Computed values

Co9Ge4B2 in I-42m, (110) surface by RPBE → work function 4.59 eV